DFT results

Calculations on the hcp Ru(0001)/fcc Ir(111) interface (listed from the bottom up, strained by up to 0.3%, each crystal's close-packed rows turned from the last one's by 22°) with r²SCAN + Landauer transport (remark: this method missed its lab check; an idealized interface) yield an ASR (area-specific resistance) of 0.667 fΩ m², a mean reflection coefficient for electrons arriving from the bottom Ru layer of 51.4 %, a mean electron reflectivity seen from the upper Ir of 57.2 % and a conductance per area from the Landauer formula of 0.8151 ×10¹⁵ S/m².
With r²SCAN + Landauer transport, we obtain for the bcc W(110) / Al-terminated θ-CuAl2(110) junction (from bottom to top, interface supercell of 11:4 surface cells, strain no more than 2.3%, close-packed rows 13° off those of the crystal before) (remark: this method missed its lab check on sharp joins of pure metals; an idealized interface; may not be converged; a lower structure may exist) an ASR (area-specific resistance) of 2.97 fΩ m², a mean reflection coefficient for electrons arriving from the bottom W layer of 69.4 %, a mean interface reflection probability for electrons from the upper CuAl₂ of 72.5 % and a conductance per area from the Landauer formula of 0.2389 ×10¹⁵ S/m².
With LAK + Landauer transport, we obtain for the Σ3 (111)[1-10] symmetric tilt grain boundary (coherent twin) in fcc Rh (remark: the same calculation in r2SCAN missed its lab check) an ASR (area-specific resistance) of 0.0671 fΩ m², a mean electron reflectivity of 13.0 % and a conductance per area from the Landauer formula of 1.945 ×10¹⁵ S/m².
Calculations on the Σ3 (11-1)/(-1-15)[1-10] asymmetric tilt grain boundary in rock-salt ZrN with PBEsol + Landauer transport (remark: the same calculation in r2SCAN missed its lab check on pure metals' clean boundaries; a lower structure may exist) yield an ASR (area-specific resistance) of 1.85 fΩ m², a mean electron reflectance with the (111̄) grain as the incident side of 68.7 %, a mean electron reflectance with the (1̄1̄5) grain as the incident side of 66.2 % and a conductance per area from the Landauer formula of 0.3655 ×10¹⁵ S/m².
Calculations on the (20-23) twin boundary in WC-type WC with PBEsol + spin-orbit coupling + Landauer transport (remark: the same calculation in r2SCAN missed its lab check on pure metals' clean boundaries) yield an ASR (area-specific resistance) of 5.55 fΩ m², a mean electron reflectivity of 59.9 % and a conductance per area from the Landauer formula of 0.1079 ×10¹⁵ S/m².
Calculations on the sigma-11 coincidence site lattice boundary on (113) with symmetric tilt about [11̄0] in fcc silver with LAK + Landauer transport (remark: the same calculation in r2SCAN missed its lab check) yield an ASR (area-specific resistance) of 0.0640 fΩ m², a mean electron reflectivity of 5.28 % and a conductance per area from the Landauer formula of 0.8255 ×10¹⁵ S/m².
Calculations on the fcc Rh(111) / C49 ZrSi2(001) junction (listed from the bottom up, matched at 17:4 surface cells, strained by up to 2.2%, each crystal's close-packed rows turned from the last one's by 11°) with r²SCAN + Landauer transport (remark: this method missed its lab check on sharp joins of pure metals; an idealized interface; may not be converged; it has moments that may be an artifact) yield an ASR (area-specific resistance) of 3.46 fΩ m², a mean reflection coefficient for electrons arriving from the bottom Rh layer of 91.0 %, a mean interface reflection probability for electrons from the upper ZrSi₂ of 46.0 % and a conductance per area from the Landauer formula of 0.1980 ×10¹⁵ S/m².
With r²SCAN + Landauer transport, we obtain for the asymmetric 45.0° grain boundary (4 -4 1)/(-1 -14 10) (Σ99) in fcc Ir (remark: this method missed its lab check) an ASR (area-specific resistance) of 0.690 fΩ m², a mean electron reflectance with the (4 4̄ 1) grain as the incident side of 58.1 %, a mean electron reflectance with the (1̄ 1̄4 10) grain as the incident side of 58.4 % and a conductance per area from the Landauer formula of 0.8443 ×10¹⁵ S/m².
Calculations on a pair of C11b MoSi₂(110) leads with 7.1 × 10¹⁴ atoms cm⁻² of O between them (bottom-to-top order, close-packed directions parallel) with PBEsol + Landauer transport (remark: the same calculation in r2SCAN missed its lab check on sharp joins of pure metals; an idealized interface; sensitive to the cell, as the crystal has few channels; a lower structure may exist) yield an ASR (area-specific resistance) of 14.4 fΩ m², a mean electron reflectivity of 63.6 % and a conductance per area from the Landauer formula of 0.04415 ×10¹⁵ S/m².
With PBEsol + Landauer transport, we obtain for the bcc Mo(110) / Al2Mo-terminated R-3c Al5Mo(0001) junction (listed from the bottom up, matched at 15:5 surface cells, strained by up to 2.7%, close-packed rows parallel) (remark: the same calculation in r2SCAN missed its lab check on sharp joins of pure metals; an idealized interface) an ASR (area-specific resistance) of 3.10 fΩ m², a mean reflection coefficient for electrons arriving from the bottom Mo layer of 82.7 %, a mean interface reflection probability for electrons from the upper Al₅Mo of 46.5 % and a conductance per area from the Landauer formula of 0.2084 ×10¹⁵ S/m².
With r²SCAN + Landauer transport, we obtain for an N-terminated rock-salt TaN(111) barrier layer of 7 atomic planes between fcc Cu(111) leads (bottom-up layer order, 13:9:13 surface meshes in the common cell, largest strain 1.5%, in-plane misorientation of close-packed rows 14° between layers 1 and 2 and 14° between layers 2 and 3, crystal axes of the two leads aligned) (remark: this method missed its lab check on sharp joins of pure metals; an idealized interface; a layer is distorted or partly rebuilt) an ASR (area-specific resistance) of 4.84 fΩ m², a mean electron reflectivity of 84.3 % and a conductance per area from the Landauer formula of 0.1744 ×10¹⁵ S/m².
With LAK + Landauer transport, we obtain for the interface between fcc Cu(001) and hcp Ru(101̄0) (from bottom to top, interface supercell of 11:6 surface cells, strain no more than 1.8%, close-packed rows 18° off those of the crystal before) (remark: the same calculation in r2SCAN missed its lab check; an idealized interface) an ASR (area-specific resistance) of 0.890 fΩ m², a mean reflection coefficient for electrons arriving from the bottom Cu layer of 46.7 %, a mean electron reflectivity seen from the upper Ru of 58.5 % and a conductance per area from the Landauer formula of 0.5908 ×10¹⁵ S/m².
With r²SCAN + Landauer transport, we obtain for the Σ29 (423)[11-2] symmetric tilt grain boundary in fcc Au (remark: this method missed its lab check) an ASR (area-specific resistance) of 0.309 fΩ m², a mean electron reflectivity of 21.1 % and a conductance per area from the Landauer formula of 0.6828 ×10¹⁵ S/m².
Calculations on the Σ19 (32-50)[0001] symmetric tilt grain boundary in hcp Hf with PBEsol + spin-orbit coupling + Landauer transport (remark: the same calculation in r2SCAN missed its lab check; may depend on the cell's size) yield an ASR (area-specific resistance) of 1.71 fΩ m², a mean electron reflectivity of 46.4 % and a conductance per area from the Landauer formula of 0.2719 ×10¹⁵ S/m².
Calculations on the CsCl-type NiAl(110) / CsCl-type RhAl(110) junction (bottom-up layer order, up to 2% applied strain, close-packed rows parallel) with LAK + Landauer transport (remark: the same calculation in r2SCAN missed its lab check on sharp joins of pure metals; an idealized interface) yield an ASR (area-specific resistance) of 2.39 fΩ m², a ⟨R⟩ for electrons incident from the bottom NiAl of 75.4 %, a mean interface reflection probability for electrons from the upper RhAl of 41.8 % and a conductance per area from the Landauer formula of 0.2455 ×10¹⁵ S/m².
With r²SCAN + Landauer transport, we obtain for the asymmetric 48.2° grain boundary (5 -7 1)/(-1 -1 1) (Σ15) in bcc W (remark: this method missed its lab check) an ASR (area-specific resistance) of 1.50 fΩ m², a mean electron reflectance with the (5 7̄ 1) grain as the incident side of 55.1 %, a mean electron reflectance with the (1̄ 1̄ 1) grain as the incident side of 56.1 % and a conductance per area from the Landauer formula of 0.3697 ×10¹⁵ S/m².
With PBEsol + Landauer transport, we obtain for the (6̄ 6 5)/(1 1̄ 3̄) asymmetric [110] tilt boundary with a misorientation of 34.3° in CsCl-structured NiAl (remark: the same calculation in r2SCAN missed its lab check on pure metals' clean boundaries; a lower structure may exist) an ASR (area-specific resistance) of 0.848 fΩ m², a mean electron reflectance with the (6̄ 6 5) grain as the incident side of 48.4 %, a mean electron reflectance with the (1 1̄ 3̄) grain as the incident side of 45.8 % and a conductance per area from the Landauer formula of 0.5554 ×10¹⁵ S/m².
With LAK + Landauer transport, we obtain for the Σ13 (431)[-111] symmetric tilt grain boundary in bcc Nb (remark: the same calculation in r2SCAN missed its lab check) an ASR (area-specific resistance) of 0.578 fΩ m², a mean electron reflectivity of 51.6 % and a conductance per area from the Landauer formula of 0.8930 ×10¹⁵ S/m².
With r²SCAN + Landauer transport, we obtain for the bcc Mo(110) / Zr-terminated P6/mmm Zr4Al3(10-10) junction (lowest layer listed first, 12 and 3 surface cells matched, strain within 2.9%, close-packed rows parallel) (remark: this method missed its lab check on sharp joins of pure metals; an idealized interface) an ASR (area-specific resistance) of 3.86 fΩ m², a mean reflection coefficient for electrons arriving from the bottom Mo layer of 84.8 %, a mean interface reflection probability for electrons from the upper Zr₄Al₃ of 49.6 % and a conductance per area from the Landauer formula of 0.1742 ×10¹⁵ S/m².
With r²SCAN + Landauer transport, we obtain for the hcp Ru(0001) / about 10 Å of melt-quenched TiN / hcp Ru(0001) junction (mean over 3 small models, layers listed bottom up, close-packed rows aligned) (remark: this method missed its lab check on sharp joins of pure metals; a learned potential made the glass) an ASR (area-specific resistance) of 4.13 fΩ m².
Calculations on the interface between bcc W(110) and CsCl-structured RhAl(110) (from bottom to top, interface supercell of 11:6 surface cells, strain no more than 0.9%, close-packed rows 9° off those of the crystal before) with r²SCAN + Landauer transport (remark: this method missed its lab check on sharp joins of pure metals; an idealized interface) yield an ASR (area-specific resistance) of 3.97 fΩ m², a mean reflection coefficient for electrons arriving from the bottom W layer of 79.1 %, a mean interface reflection probability for electrons from the upper RhAl of 57.4 % and a conductance per area from the Landauer formula of 0.1720 ×10¹⁵ S/m².
Calculations on the (110) bcc W/(111) fcc Cu junction incorporating 3 interfacial O atoms per nm² of contact area (from bottom to top, interface supercell of 14:18 surface cells, strain no more than 1.3%, close-packed rows 6° off those of the crystal before) with PBEsol + spin-orbit coupling + Landauer transport (remark: the same calculation in r2SCAN missed its lab check on sharp joins of pure metals; an idealized interface) yield an ASR (area-specific resistance) of 1.82 fΩ m², a mean reflection coefficient for electrons arriving from the bottom W layer of 54.6 %, a mean electron reflectivity seen from the upper Cu of 69.5 % and a conductance per area from the Landauer formula of 0.3405 ×10¹⁵ S/m².
With LAK + Landauer transport, we obtain for the fcc Cu(001) / Si-terminated fluorite CoSi2(001) junction (listed from the bottom up, matched at 9:4 surface cells, strained by up to 0.5%, close-packed rows parallel) (remark: the same calculation in r2SCAN missed its lab check on sharp joins of pure metals; an idealized interface; a lower structure may exist) an ASR (area-specific resistance) of 1.72 fΩ m², a mean reflection coefficient for electrons arriving from the bottom Cu layer of 68.0 %, a mean interface reflection probability for electrons from the upper CoSi₂ of 53.6 % and a conductance per area from the Landauer formula of 0.3538 ×10¹⁵ S/m².
With LAK + Landauer transport, we obtain for the metal-to-metal interface of bcc Mo(001) with an interfacial Cl dose of 6.7 × 10¹⁴ at/cm² (bottom-to-top order, close-packed directions parallel) (remark: the same calculation in r2SCAN missed its lab check on sharp joins of pure metals; an idealized interface) an ASR (area-specific resistance) of 1.39 fΩ m², a mean electron reflectivity of 62.6 % and a conductance per area from the Landauer formula of 0.4516 ×10¹⁵ S/m².
Calculations on the bcc Mo(110) / 4 atomic planes of bcc Ta(110) / bcc W(110) junction (bottom-up layer order, up to 2.7% applied strain, close-packed rows parallel) with PBEsol + spin-orbit coupling + Landauer transport (remark: the same calculation in r2SCAN missed its lab check on sharp joins of pure metals; an idealized interface) yield an ASR (area-specific resistance) of 1.45 fΩ m², a mean reflection coefficient for electrons arriving from the bottom Mo layer of 66.4 %, a mean electron reflectivity seen from the upper W of 45.5 % and a conductance per area from the Landauer formula of 0.3849 ×10¹⁵ S/m².
Calculations on the MnP-type PtSi(010) / O (7.5 atoms/nm²) / MnP-type PtSi(010) stack (bottom-to-top order, close-packed directions parallel) with r²SCAN + Landauer transport (remark: this method missed its lab check on sharp joins of pure metals; an idealized interface; a lower structure may exist) yield an ASR (area-specific resistance) of 4.16 fΩ m², a mean electron reflectivity of 64.1 % and a conductance per area from the Landauer formula of 0.1540 ×10¹⁵ S/m².
With PBEsol + Landauer transport, we obtain for the Σ43 (761)[-111] symmetric tilt grain boundary in fcc Cu (remark: the same calculation in r2SCAN missed its lab check) an ASR (area-specific resistance) of 0.0777 fΩ m², a mean electron reflectivity of 8.33 % and a conductance per area from the Landauer formula of 1.072 ×10¹⁵ S/m².
With PBEsol + Landauer transport, we obtain for the Σ59 (7-13)[11-2] symmetric tilt grain boundary in rock-salt TaC (remark: the same calculation in r2SCAN missed its lab check on pure metals' clean boundaries) an ASR (area-specific resistance) of 1.33 fΩ m², a mean electron reflectivity of 58.2 % and a conductance per area from the Landauer formula of 0.4379 ×10¹⁵ S/m².
Calculations on the Σ41 (443)[1-10] symmetric tilt grain boundary in CsCl-type RuAl with PBEsol + Landauer transport (remark: the same calculation in r2SCAN missed its lab check on pure metals' clean boundaries) yield an ASR (area-specific resistance) of 1.25 fΩ m², a mean electron reflectivity of 63.4 % and a conductance per area from the Landauer formula of 0.5069 ×10¹⁵ S/m².
With PBEsol + Landauer transport, we obtain for the hcp Ru(0001) / L12 Al3Sc(111) junction (listed from the bottom up, matched at 13:3 surface cells, strained by up to 1.3%, each crystal's close-packed rows turned from the last one's by 16°) (remark: the same calculation in r2SCAN missed its lab check on sharp joins of pure metals; an idealized interface) an ASR (area-specific resistance) of 1.50 fΩ m², a mean reflection coefficient for electrons arriving from the bottom Ru layer of 77.8 %, a mean interface reflection probability for electrons from the upper Al₃Sc of 32.7 % and a conductance per area from the Landauer formula of 0.3685 ×10¹⁵ S/m².
With r²SCAN + Landauer transport, we obtain for the CsCl-type RuSi(110) / 4 atomic planes of hcp Ru(0001) / CsCl-type RuSi(110) junction (ordered bottom → top, 8:15:8 lateral supercell, strained ≤1.1%, close-packed directions in parallel) (remark: this method missed its lab check on sharp joins of pure metals; an idealized interface) an ASR (area-specific resistance) of 7.38 fΩ m², a mean electron reflectivity of 75.7 % and a conductance per area from the Landauer formula of 0.1025 ×10¹⁵ S/m².
With LAK + Landauer transport, we obtain for the asymmetric 33.6° grain boundary (-2 -13 5)/(-3 -3 2) (Σ33) in L12 Al3Sc (remark: the same calculation in r2SCAN missed its lab check on pure metals' clean boundaries; a lower structure may exist; a form of nearly equal energy has another resistance) an ASR (area-specific resistance) of 1.95 fΩ m², a mean electron reflectance with the (2̄ 1̄3 5) grain as the incident side of 53.3 %, a mean electron reflectance with the (3̄ 3̄ 2) grain as the incident side of 51.3 % and a conductance per area from the Landauer formula of 0.2688 ×10¹⁵ S/m².